Q: What does strained cells' stresses (r2SCAN) give for AlGeSbTe in P3m1 (temperature: 300, bands: hse06, carriers: holes, doping: 19)?
A: The AMSET input longitudinal modulus is 35 GPa.

Task: estimate the strained cells' stresses (r2SCAN) result for KSnGeH in P3m1 (temperature: 300, bands: hse06, carriers: electrons, doping: 19).
Answer: AMSET input longitudinal modulus 49 GPa